## RbAu3Se2 in P-3m1, electrons
r²SCAN+SOC results
maximum PF/τ at 300 K with a Seebeck coefficient of at least 100 μV/K in magnitude: 4.4 ×10¹⁰ W/(m K² s)
maximum PF/τ at 600 K with a Seebeck coefficient of at least 100 μV/K in magnitude: 27 ×10¹⁰ W/(m K² s)

## SrBiF7 in P21/m, hole-type charge carriers
r²SCAN+SOC results
remark: The holes are so heavy that they may hop rather than move in bands, which the calculation assumes
maximum PF/τ at 300 K: 7.7 ×10¹⁰ W/(m K² s)
maximum PF/τ at 600 K: 12 ×10¹⁰ W/(m K² s)
maximum PF/τ at 900 K: 12 ×10¹⁰ W/(m K² s)